Calculated properties

zincblende GeSi, point defect H_i, ordered structure, +1 charge state by r2SCAN meta-GGA (remark: rough, as an atom is too loosely held to be harmonic) → k_stretch(H–Si) for the nearest Si 7.6 eV/Å², k_stretch(H–Ge) for the nearest Ge 4.2 eV/Å², radial force constant kr between H and each of the 2nd to 4th closest neighbouring Ge atoms 0.5 eV/Å², radial force constant kr between H and each of the 2nd to 4th closest neighbouring Si atoms 0.5 eV/Å²